DFT results

* Zr3S4Te2 (P3m1), -1% biaxial strain in the (0001) plane: r2SCAN+D3(BJ) near-Fermi-level density of states (DOS, window half-width ≈ 0.2 eV) 0.228 states/eV per atom, strain energy 2.126 meV/atom, average of the two in-plane principal stresses (tension taken as positive) -1.415 GPa